DFT results

compound  symmetry  system  method  result
Ba2 O6 Se1 Zn1  R-3m  -  PET-MAD-S 1.6 (machine-learned potential)  GH 62.45 GPa; VRH Young's modulus 159.0 GPa; C11 211.0 GPa; C12 74.62 GPa; C13 62.77 GPa; C33 230.1 GPa
In1 S2 Sb1  R3m  -  rVV10  volume per atom 26.6 Å³ per atom
Al1 Mo1 V2  P4_2/mmc  uniaxial strain ∥ [110]: -1%  MACE-MPA-0 (machine-learned potential)  elastic strain energy 0.765 meV/atom; tension-positive uniaxial stress -1.691 GPa
TaMo3  Immm  +2% uniaxial strain along [001]  optB88-vdW  density of states within about 0.2 eV of the Fermi energy 0.504 states/eV per atom; average Fermi velocity 7.284 10⁵ m/s